{"compound": "InCr3O4Cl4", "system": "sheet, -1.5% biaxial strain in its plane", "method": "PBEsol", "hole mass (harmonic mean over directions) [m_e]": 0.757, "largest spin moment on one atom [μB]": 2.835, "energy relative to the unstrained cell [meV/atom]": 5.261, "mean in-plane stress, positive in tension [N/m]": -2.506}
{"compound": "Sr2BiNbO6", "space_group": "Pmm2", "system": "under 4 GPa pressure", "method": "PBE", "remark": "doubtful", "hole mass (harmonic mean over directions) [m_e]": 1.225}
{"compound": "HfGe2SiO8", "space_group": "Pm", "system": "at the lattice parameters of HfTi2SiO8", "method": "PBEsol", "hole mass (harmonic mean over directions) [m_e]": 1.585}
{"compound": "W4S3Se4Te", "space_group": "Cm", "system": "+1.6% uniaxial strain along [010], other dimensions held", "method": "rev-vdW-DF2", "hole mass (harmonic mean over directions) [m_e]": 0.886, "energy relative to the unstrained cell [meV/atom]": 2.964, "uniaxial stress, positive in tension [GPa]": 2.989}